{"compound": "titanium mononitride", "space_group": "Fm3̄m", "system": "brittle cleavage along a (100) sheet of Hf solutes occupying Ti lattice sites, 2.79 Hf per nm² or 1 per 4 primitive cells of the plane, neutral cell, cut between atomic planes 2.12 Å apart, with Ti and N outermost on both sides", "method": "PBEsol on rescaled r²SCAN geometries", "remark": "not checked against measurements", "change in relaxed work of separation per Hf atom (bulk-to-surface segregation energy, negative if embrittling) [eV]": -0.39, "change in relaxed work of separation ΔW_sep/W_sep,0 relative to the pure crystal [%]": -5.9, "relaxed work of separation W_sep (both surfaces combined) [J/m2]": 2.80}